Calculated properties

1. interstitial hydrogen in amorphous indium gallium oxide (In:Ga = 3:1), avg. over sites: HSE06 hybrid DFT (remark: a learned potential made the glass; probably too shallow; leaves out levels buried in the valence band, so may be too shallow; some of its traps are shallow in r2SCAN, and may ionise in a larger cell) filled H KS level vs. CBM, -1 charge state -1.68 eV
2. interstitial hydrogen in amorphous indium gallium oxide (In:Ga = 2:1), avg. over sites: DD-PBE0 (remark: a learned potential made the glass; leaves out levels buried in the valence band, so may be too shallow) filled H KS level vs. CBM, -1 charge state -2.68 eV
3. interstitial hydrogen in amorphous indium zinc oxide (In:Zn = 5:1), averaged over 4 sites with neighbourhood 1 In + 1 Zn: HSE06 hybrid DFT (remark: a learned potential made the glass; probably too shallow; leaves out levels buried in the valence band) filled H KS level vs. CBM, -1 charge state -1.37 eV
4. interstitial hydrogen in amorphous indium zinc oxide (In:Zn = 1:5), avg. over sites: HISS (remark: a learned potential made the glass; leaves out levels buried in the valence band, so may be too shallow) filled H KS level vs. CBM, -1 charge state -2.43 eV
5. interstitial H in amorphous In-Ga-Zn oxide (In:Ga:Zn = 2:1:3), mean over 4 sites with 1 In + 1 Zn around the site: HSE06 hybrid DFT (remark: a learned potential made the glass; probably too shallow; leaves out levels buried in the valence band) filled H KS level vs. CBM, -1 charge state -1.81 eV